WC predicts that GeScBiS2Te2 in Imm2 (1 + 1 superlattice) (remark: doubtful: it includes the strain energy of another functional's geometry) has a formation energy of -0.56 eV per atom.

PBEsol gives InGa3PNAs2 in Pm (2 + 2 superlattice) a formation energy of -0.16 eV per atom.